{"formula": "ordered W0.5Mo0.5Si", "sg": "Imm2", "xc": "PBEsol", "lowest zone-center optical phonon frequency (negative if imaginary) [cm^-1]": 99.95, "electron-phonon coupling strength λ": 0.220, "mean free path of electrons at 300 K [nm]": 11.58}
{"formula": "intermetallic HfZr2", "sg": "P6/mmm", "case": "-1% biaxial strain in the (0001) plane", "xc": "PBEsol", "lowest zone-center optical phonon frequency (negative if imaginary) [cm^-1]": 84.11}
{"formula": "Sc2O2S", "sg": "P-3m1", "xc": "SevenNet-0 (machine-learned potential)", "lowest zone-center optical phonon frequency (negative if imaginary) [cm^-1]": 171.0}
{"formula": "Ga5P2As2Sb", "sg": "R3m", "xc": "GFN1-xTB (tight binding)", "lowest zone-center optical phonon frequency (negative if imaginary) [cm^-1]": 26.68}
{"formula": "AlInAsSb", "sg": "P2221", "xc": "LDA", "lowest zone-center optical phonon frequency (negative if imaginary) [cm^-1]": 43.55}
{"formula": "intermetallic SrMgAg2In2", "sg": "P-3m1", "xc": "HSE06", "lowest zone-center optical phonon frequency (negative if imaginary) [cm^-1]": 47.11}
{"formula": "intermetallic BaMgIn3", "sg": "I-4m2", "case": "+1% biaxial strain in the (001) plane", "xc": "HSE06", "lowest zone-center optical phonon frequency (negative if imaginary) [cm^-1]": 45.54}
{"formula": "β-HfBaP2O8", "xc": "PBEsol", "lowest zone-center optical phonon frequency (negative if imaginary) [cm^-1]": -52.06, "average high-frequency dielectric constant": 3.080, "orientationally averaged refractive index in the long-wavelength limit": 1.755, "linear birefringence (e-ray index minus o-ray index)": -0.003}
{"formula": "B19 IrW", "case": "+0.75% biaxial strain in the (100) plane", "xc": "PET-OMat-S (machine-learned potential)", "lowest zone-center optical phonon frequency (negative if imaginary) [cm^-1]": 83.87}
{"formula": "intermetallic PdNiGa", "sg": "P4/nmm", "xc": "PBEsol", "lowest zone-center optical phonon frequency (negative if imaginary) [cm^-1]": 84.52, "e-ph resistivity at 300 K (I ∥ ab) [μΩ-cm]": 10.04, "phonon-limited electrical resistivity ρc at 300 K [μΩ-cm]": 11.13, "electron-phonon coupling strength λ": 0.238, "mean free path of electrons at 300 K [nm]": 9.777}
{"formula": "intermetallic Zr2VMoGa2", "sg": "P-4m2", "xc": "HSE06", "lowest zone-center optical phonon frequency (negative if imaginary) [cm^-1]": 116.5}
{"formula": "ordered Hg0.2Zn0.8Te", "sg": "I-4m2", "xc": "PET-OMat-S (machine-learned potential)", "lowest zone-center optical phonon frequency (negative if imaginary) [cm^-1]": 26.81}